Calculations on MnNi in R-3m ((0001)-plane biaxial strain: -3%) with MEAM (force field) yield an energy relative to the unstrained cell of 22.26 meV/atom and a mean in-plane stress, positive in tension of -10.94 GPa.
Calculations on Zn2SSe in P3m1 ((0001)-plane biaxial strain: +1.2%) with PET-OMAD-S (machine-learned potential) yield an energy relative to the unstrained cell of 2.519 meV/atom and a mean in-plane stress, positive in tension of 1.597 GPa.
Calculations on MnLi2N2 in P-3m1 (-0.75% strain applied along the [1-100] axis) with PET-OMat-S (machine-learned potential) yield an energy relative to the unstrained cell of 0.492 meV/atom and a uniaxial stress, positive in tension of -2.477 GPa.
Calculations on Hf5CN4 in R-3m (+3% biaxial strain in the (0001) plane) with PBEsol (remark: doubtful) yield an energy relative to the unstrained cell of 32.05 meV/atom.
Calculations on TaTiC2 in Pmmn (+0.8% strain applied along the [100] axis) with MACE-MPA-0 (machine-learned potential) yield an energy relative to the unstrained cell of 1.051 meV/atom and a uniaxial stress, positive in tension of 3.954 GPa.
With PET-OMat-S (machine-learned potential), we obtain for PtLiF6 in R-3 ((0001)-plane biaxial strain: +1.5%, cell clamped out of plane) an energy relative to the unstrained cell of 0.473 meV/atom and a mean in-plane stress, positive in tension of 0.329 GPa.
Calculations on Al4ZnMgO8 in Cm ((001)-plane biaxial strain: -1.5%) with rigid-ion Morse (force field) yield an energy relative to the unstrained cell of 2.561 meV/atom and a mean in-plane stress, positive in tension of -2.841 GPa.
Calculations on tetragonal WO3 in P4/ncc ((001)-plane biaxial strain: +1.2%) with MACE-MPA-0 (machine-learned potential) (remark: doubtful) yield an energy relative to the unstrained cell of 3.226 meV/atom and a mean in-plane stress, positive in tension of 3.951 GPa.
With PET-MAD-S 1.6 (machine-learned potential), we obtain for a 2D slab of MoSeTe (under an in-plane biaxial strain of +1.5%) an energy relative to the unstrained cell of 5.389 meV/atom and a mean in-plane stress, positive in tension of 1.642 N/m.
Calculations on SiGe in P2_1/m ((001)-plane biaxial strain: +2%) with GFN1-xTB (tight binding) yield an energy relative to the unstrained cell of 8.366 meV/atom and a mean in-plane stress, positive in tension of 2.826 GPa.
Calculations on Cu2YLaSb4 in P4mm (ε = +2.4% along [100], all other strain components zero) with MACE-MPA-0 (machine-learned potential) yield an energy relative to the unstrained cell of 4.754 meV/atom and a uniaxial stress, positive in tension of 2.569 GPa.
Calculations on orthorhombic TiBaO3 ((001)-plane biaxial strain: +1%) with PBE yield an energy relative to the unstrained cell of 2.243 meV/atom and a mean in-plane stress, positive in tension of 2.864 GPa.
Calculations on VTaLiNaO6 in R3 ((11-20)-plane biaxial strain: +1.2%) with PET-OMAD-S+D3(BJ) (machine-learned potential) yield an energy relative to the unstrained cell of 2.103 meV/atom and a mean in-plane stress, positive in tension of 2.646 GPa.
With vdW-DF-cx, we obtain for WMoO6 in P4/n (-1.5% uniaxial strain along [100]) an energy relative to the unstrained cell of 1.646 meV/atom and a uniaxial stress, positive in tension of -2.638 GPa.
With PBEsol, we obtain for Al5Ni3 in P4/mmm ((001)-plane biaxial strain: +2%) an energy relative to the unstrained cell of 2.981 meV/atom and a mean in-plane stress, positive in tension of 1.365 GPa.
Calculations on PtRu4 in P-3m1 ((0001)-plane biaxial strain: -3%) with PET-OMat-S (machine-learned potential) yield an energy relative to the unstrained cell of 51.93 meV/atom and a mean in-plane stress, positive in tension of -21.30 GPa.